Calculated properties

With a mean-field microkinetic model on rev-vdW-DF2 (worse than guessing on published processes), we obtain for MoSi2 deposited by thermal ALD (MoF5 pulse, then SiH4 pulse) on Mo/Si-terminated tetragonal MoSi2(110) (doses: 10 Pa for 2 s then 100 Pa for 10 s, with 5 s purges) (remark: this model missed its lab check; growth from the precursor alone may be false; some by-products' volatility is assumed; by-products leave only because the model's crowding weakens their binding; self-limited growth; the outcome rests on a by-product's vapour pressure, which is very unsure; the cycles swing, perhaps falsely, and their mean is taken) a net areal density of Mo atoms added per cycle at 100 °C of 2.2 atoms/nm² and a net areal density of Si atoms added per cycle at 100 °C of 4.4 atoms/nm².
With a mean-field microkinetic model on rev-vdW-DF2 (worse than guessing on published processes), we obtain for MoO2Br2/(CH3)3CNH2 thermal ALD of Mo2N on Mo/N-terminated β-Mo2N(001) (doses: 10 Pa for 2 s then 100 Pa for 10 s, with 5 s purges) (remark: this model missed its lab check; the model lacks some of a nitride's states, so a lack of growth may be false; no growth of Mo2N, with solid MoO2 favoured; that may be false, as this functional puts deposition too far uphill) a net areal density of Mo atoms added per cycle at 400 °C of 0.00 atoms/nm² and a net areal density of N atoms added per cycle at 400 °C of 0.00 atoms/nm².
With a mean-field microkinetic model on rev-vdW-DF2 (worse than guessing on published processes), we obtain for thermal ALD of Mo5Si3 on Si-terminated Mo5Si3(110) using MoOCl4 and then SiH2Cl2 (doses: 10 Pa for 2 s then 100 Pa for 10 s, with 5 s purges) (remark: this model missed its lab check; some by-products' volatility is assumed; saturation is unsure, as dense layers rebuild the surface; no growth of Mo5Si3, with solid SiO2 favoured; that may be false, as this functional puts deposition too far uphill) a net areal density of Mo atoms added per cycle at 400 °C of 0.00 atoms/nm² and a net areal density of Si atoms added per cycle at 400 °C of 0.00 atoms/nm².